First-principles data

## monoclinic HfO2 (P21/c), fluorine-for-oxygen substitution next to a niobium-for-hafnium substitution, charge -1, spin 1/2, on the O site with 3 Hf at a mean 2.08 Å, about C1 symmetry, nucleus: O with 3 Hf at 2.12 to 2.20 Å and 1 Nb at 2.28 Å, 2.28 Å from the atom with the most spin
DD-PBE0 on HSE06 geometries results
remark: this charge is never the stable one
isotropic ¹⁷O hyperfine coupling a: 2.18 MHz
axial ¹⁷O hyperfine coupling b (A∥ = a + 2b): -3.51 MHz
quadrupole coupling eQVzz/h of ¹⁷O: -1.01 MHz
net spin on the atom (in its Voronoi cell): 0.045 electrons

## Ge-I, sulfur–vacancy pair, spin-polarized, total moment 1 μB at charge state -1 and 0 μB at charge state -2
HSE results
remark: less sure for a partly filled level; depends on the cell's size; from an extrapolated curve; such barriers missed their lab check, and real ones can be far lower
classical capture barrier from the configuration-coordinate curves (electron capture at charge -1): 0.18 eV
classical capture barrier from the configuration-coordinate curves (hole capture at charge -2): 0.93 eV

## fluorinated monoclinic ZrO2(-111), with 18.0 F per nm², reaction Zr(C2H5)* + F* + Zn(C2H5)2(g) → Zr(C2H5)2* + ZnF(C2H5)(g) at a top Zr atom (originally bonded to 6 F; already out on the surface, 6.4 Å from its lattice site), in a rebuilt form of the surface, 1.33 nm² cell
rev-vdW-DF2//r2SCAN+rVV10 results
remark: not checked against measurements; includes a rearrangement of the surface; the surface has many rebuilt forms, and lower ones may exist; the surface is metastable, as it has a lower form
reaction energy of the ligand's uptake: 1.09 eV

## SiO2-on-silicon system with (110) substrate orientation, Si atom (bonded to 1 O at 1.61 Å and 3 Si at 2.33 Å; bonded to the added O; 6.4 Å into the Si from the interface) at interstitial O (charge 0; 7.9 Å into the Si from the interface) in a stack
PBEsol ΔSCF on HSE06 geometries results
remark: atoms' shifts narrowly missed their lab check; one small model of the interface; the frozen core made Si's shifts 12% too large in test molecules
core-level Si 2p binding-energy shift (relative to the mean line inside the Si without the defect): 0.53 eV
initial-state part of the Si 2p shift (relative to the mean line inside the Si without the defect): 0.22 eV
final-state (screening) part of the Si 2p shift (relative to the mean line inside the Si without the defect): 0.31 eV